{"compound": "BiSbTe", "space_group": "P3m1", "system": "pair: Bi Sb", "method": "PET-MAD, in a cluster expansion on structures that the potential relaxed and DFT didn't", "remark": "not scaled to DFT", "DFT-scaled ordering energy (ML potential cluster expansion) [meV/atom]": 39}